PBE run on ordered Zr0.5Ti0.5CrFe (space group Amm2), biaxial ε_∥ = -1%, (010) plane finished: maximum first-shell Cr–neighbour separation r_max = 2.507 Å, (010) out-of-plane strain = 0.976 %
PBE run on Ti3Hf2W3Si8 (space group Pmm2) finished: E_form = -0.29 eV/atom
GLLB-SC run on SrZrN2 (space group R-3m) finished: computed direct gap E_g,dir = 2.131 eV
optB88-vdW run on Ge2SSe (space group R-3m) finished: lowest ω_opt(Γ) (< 0 if imaginary) = -120.0 cm-1
PBE+D3(BJ) run on P5Br2 (space group R-3m) finished: DOS near E_F (about ±0.2 eV) = 0.379 states/eV per atom
PBEsol run on Ca3NAs (space group Pnma) finished: computed E_g = 0.79 eV
PBEsol run on RuCoNi2 (space group C2/m), on the lattice of FeCoNi2 finished: DOS near E_F (about ±0.2 eV) = 1.487 states/eV per atom, mean carrier speed at the Fermi energy = 2.363 10⁵ m/s
GFN1-xTB (tight binding) run on GeSi3 (space group R3m) (remark: doubtful: the gap is so narrow that the bands may be inverted) finished: hole eff. mass (directional harmonic avg.) = 0.285 m0
PET-MAD-S 1.6 (machine-learned potential) run on WMoSiN (space group Pmm2) finished: modulus of rigidity (Hill average) = 118.4 GPa, Hill Young's modulus E_H = 306.7 GPa, Poisson's ratio from the Hill-averaged bulk and shear moduli = 0.296, polycrystalline longitudinal sound velocity = 6.243 km/s, v_t (polycrystal) = 3.362 km/s, Debye temperature Θ_D from the average sound velocity = 478.2 K
PBEsol run on La2FeAlO6 (space group R-3), biaxial ε_∥ = +1.6%, (0001) plane (remark: doubtful: the cells may be in different spin or electronic states, so their differences needn't come from the stated change) finished: c-axis lattice parameter = 13.00 Å, ρ = 6.805 g/cc, average nearest-neighbor distance ⟨d_NN⟩ = 2.016 Å, smallest first-neighbour distance of aluminum = 1.899 Å, maximum first-shell Al–neighbour separation r_max = 1.899 Å, (0001) out-of-plane strain = 0.042 %
PBEsol run on tungsten mononitride (space group P63/mmc), biaxial ε_∥ = -1.5%, (0001) plane finished: (0001) out-of-plane strain = 0.872 %
GW (G₀W₀@PBE) run on wurtzite gallium arsenide finished: computed direct gap E_g,dir = 0.904 eV; vs expt.: GaAs (F-43m): band gap 1.42 eV (300 K, bulk)
PBE run on KIr4O8 (space group I4/m), +2% uniaxial strain along [001] finished: mean strain normal to the load axis = -0.630 %
r2SCAN run on ZrSeTe, sheet, on the lattice of MoSeTe finished: DOS near E_F (about ±0.2 eV) = 0.839 states/eV per atom
PBE+D3(BJ) run on CuScCl2Br2 (space group Cm) (remark: doubtful) finished: hole eff. mass (directional harmonic avg.) = 2.190 m0
WC run on Al3As2Sb (space group P3m1), biaxial ε_∥ = -0.5%, (0001) plane finished: hole eff. mass (directional harmonic avg.) = 0.311 m0